First-principles data

[MACE-MPA-0 (machine-learned potential)] CaLaPt4 intermetallic (F-43m), V_Pt^× center, 24 atoms per supercell, pure elements as reference: formation enthalpy = 2.3 eV
[DFT (PBEsol)] TiCu4ZnAl2 intermetallic (P4/mmm), V_Cu^× center, 32 atoms per supercell, pure elements as reference: formation enthalpy = 0.9 eV
[r2SCAN+D3(BJ)] MoS2Se2V (P-6m2), Vac_V^× center, 24 atoms per supercell, pure elements as reference (remark: doubtful: the cell, or its vacuum, may be too small for this result): formation enthalpy = 5.2 eV
[DFT (PBEsol)] Y2Ni3IrGe4 (P-4m2), neutral Ge-on-Ni antisite (4-fold site), 30-atom cell, from the pure elements: formation enthalpy = 1.2 eV
[BLYP] cesium rubidium silver phosphide Cs3RbAg2P2 (Pm), V_P^× center (9-fold site), 32 atoms per supercell, pure elements as reference (remark: doubtful: it includes the strain energy of another functional's geometry): formation enthalpy = 2.5 eV
[PET-MAD-S 1.6 (machine-learned potential)] Ir2PtCuAl8 (P422), neutral Ir vacancy (next to 8 Al and 2 Cu), 24-atom cell, from the pure elements: formation enthalpy = 3.1 eV
[MACE-MPA-0 (machine-learned potential)] CaY2Ag6 intermetallic (P6/mmm), Y_Ag^× center, 27 atoms per supercell, pure elements as reference: formation enthalpy = 0.9 eV
[PET-OMat-S (machine-learned potential)] cesium rubidium sodium selenide CsRbNa2Se2 (P4mm), Na_i^× center, 24 atoms per supercell, pure elements as reference: formation enthalpy = 1.5 eV
[hybrid DFT (HSE06)] Ir7Rh intermetallic (Fm-3m), V_Rh^× center, 32-atom host supercell, Rh-rich regime (remark: doubtful: it includes the strain energy of another functional's geometry): formation enthalpy = 2.3 eV
[DFT (r2SCAN)] CGe2Si5 (Amm2), V_Si^× center (site 3 of 4), 32 atoms per supercell, pure elements as reference: formation enthalpy = 1.9 eV
[hybrid DFT (HSE06)] B2NbO6Sr (R-3), V_B^× center, 30 atoms per supercell, pure elements as reference (remark: doubtful: it includes the strain energy of another functional's geometry): formation enthalpy = -1.6 eV
[DFT (PBEsol)] CaCuSb (P63/mmc), neutral Cu vacancy, 24-atom cell, from the pure elements: formation enthalpy = 0.2 eV
[DFT (r2SCAN)] PdNiAuIn2 intermetallic (P3m1), Au_Ni^× center (next to 1 Au, 7 In and 3 Ni), 30 atoms per supercell, pure elements as reference: formation enthalpy = -0.2 eV
[PET-OMat-S (machine-learned potential)] Zr4O (R-3), neutral Zr interstitial, 30-atom cell, Zr-rich: formation enthalpy = 2.8 eV
[DFT (r2SCAN)] CoPtNi3Al3 intermetallic (P4mm), Ni_Co^× center, 32 atoms per supercell, pure elements as reference: formation enthalpy = -0.2 eV
[DFT-LDA] Ba2CuGeSi2 (Fmmm), V_Cu^× center, 24 atoms per supercell, pure elements as reference (remark: doubtful: it includes the strain energy of another functional's geometry): formation enthalpy = 1.1 eV